Calculated properties

Crystal  Space group  Theory  E_form [eV atom⁻¹]
Cs3CdH4F  I4/mcm  r2SCAN  -0.84
CrHg₂O₄  P2/c, #13  r²SCAN+rVV10  -1.21
HgAg₂SI₂  Cmc2₁, #36  r²SCAN+D4  -0.28
Cd₂Li₂GePo₅  C2, #5  HSE06  -0.42